Simulation summary

crystal & space group & system & theory & remark & result \\
\hline
free pair of neutral tellurium and hafnium atoms & - & lowest-lying state found, measured from the free-atom dissociation limit & scalar-relativistic r²SCAN & not checked against measurements & interaction energy (0.4 Å apart) 8200.5 eV; interaction energy (0.45 Å apart) 5642.6 eV; interaction energy (0.5 Å apart) 4006.8 eV; interaction energy (0.6 Å apart) 2174.9 eV; interaction energy (0.7 Å apart) 1241.8 eV; interaction energy (0.8 Å apart) 731.3 eV \\
CH2CCH2 adsorbed on Ni-terminated δ-Ni2Si(100) (axes b < a < c) & - & - & rev-vdW-DF2 & - & zero-point energy change on adsorption 0.06 eV; net Bader charge on the adsorbate -0.29 e; work function change on adsorption (one adsorbate per 1.05 nm²) -0.40 eV; highest harmonic wavenumber of the adsorbate 3071 cm-1 \\
O hopping along the Cu/TiN coincidence interface (Cu(111) ∥ TiN(111), Ti-terminated) & - & 4:3 surface unit cells, twist angle 30°, in-plane strain in TiN of -2.4% and -2.4% & RPBE & the same calculation in r2SCAN missed its lab check; an idealized interface & migration barrier of the interstitial O (along [-101]) 0.65 eV; migration barrier of the interstitial O (along [1-21]) 0.65 eV \\
intermediate in the aqueous cleavage of the Ga-N bond of [Ga(OH)3-NH2]⁻ (a cluster model of GaN in an alkali) by H3PO4 & - & 3 further explicit waters, etchant at 1 mol/L, a path on which the metal first binds the new group; at this point: with the bond whole and a new group other than water on the metal & ωB97M-V/SMD//B3LYP-D4 & - & Ga-N Wiberg bond order (bond to the leaving group) 0.49; intrinsic atomic orbital charge on the central Ga 1.36 e; intrinsic atomic orbital charge on the leaving N -0.79 e \\
bulk FE-ZrO$_2$ (Pca21) & - & cell fully optimized at zero pressure & TASK on r²SCAN+rVV10 geometries & not checked against measurements & calculated band gap 5.1 eV \\
[RuO$_4$(OH)]⁻ dissolved in water & - & TBP geometry, singlet & ωB97M-V/SMD//B3LYP-D4 with 12 explicit outer waters & a relaxation didn't converge & mean total intrinsic atomic orbital charge on the outer waters -0.28 e \\
α-Ga$_2$O$_3$ & - & Ga-site Y, 1 × 10²⁰ neutral defects per cubic centimeter & PBEsol (partly with r²SCAN force constants) + T-matrix and Boltzmann transport & the same calculation in r2SCAN missed its lab check & lattice thermal conductivity at 300 K (perpendicular to c) 13.5 W/(m K); lattice thermal conductivity at 300 K (along c) 13.3 W/(m K) \\
gas-phase reaction AlH(CH3)Cl → Al(CH2)Cl + H2 & - & - & ωB97M-V//PBE0-D3(BJ) & this method missed its lab check on main-group barriers & activation enthalpy at 298 K (one step) 316.0 kJ/mol \\
gas-phase dissociative ionization e⁻ + GeCl3(StBu) → GeCl3⁺ + StBu + 2 e⁻ & - & - & B2GP-PLYP-D3(BJ)//ωB97X-D3(BJ) & not checked against measurements & thermochemical threshold energy at 0 K 11.60 eV \\
gas-phase ion-pair formation e⁻ + GeMe3(iPr) → GeMe3⁻ + iPr⁺ + e⁻ & - & - & PBE0-D3(BJ)//ωB97X-D3(BJ) & not checked against measurements & thermochemical threshold energy at 0 K 9.27 eV \\
CHCHCHCHCCH adsorbed on Si-terminated PtSi(011) (axes b < a < c) & - & - & rev-vdW-DF2 & - & shortest bond from adsorbate C to surface Si 1.87 Å; longest C-C bond length within the adsorbate 1.52 Å \\
*CH$_3$CO → *CH$_3$C + *O over Mo(110) & - & - & RPBE//rev-vdW-DF2 & not checked against measurements & reaction energy (each species adsorbed separately) -1.69 eV \\
a-In-Zn-O (cation ratio In:Zn = 1:5) & - & H on metal at an O vacancy holding two H (charge 0) & LAK on r²SCAN geometries & such values missed their lab check, which had only other elements; a learned potential made the glass & size of the quadrupole coupling C_Q of ²H (mean over 4 sites) 0.067 MHz; size of the quadrupole coupling C_Q of ²H (lowest of 4 sites) 0.054 MHz; size of the quadrupole coupling C_Q of ²H (highest of 4 sites) 0.088 MHz; scatter (1σ) of the size of the quadrupole coupling C_Q of ²H (over 4 sites) 0.015 MHz \\
reaction HfCl$_3$(g) + e⁻ → HfCl$_2$⁺(g) + Cl⁻(g) + e⁻ & - & - & B2GP-PLYP-D3(BJ)//ωB97X-D3(BJ) & not checked against measurements & thermochemical threshold energy at 0 K 9.17 eV \\
IrAl & Pm-3m & interstitial Al & r2SCAN & a host atom left its site as it relaxed; another form may be the real one & relaxation volume (216-site supercell) 27.7 Å³; distance from the defect atom to the nearest Al atom 2.21 Å \\
oxygen-vacancy–hydrogen complex near the interface of an amorphous HfO$_2$ film on amorphous InGa$_3$Zn$_2$O$_8$ & - & in the amorphous HfO$_2$, 0.2 Å away from interface 1 & HISS & one site in one model; shallow levels aren't counted; the passivant doesn't stay bonded at the defect; its depth differs with its charge & stable charge across the gap of amorphous InGa3Zn2O8 3 e \\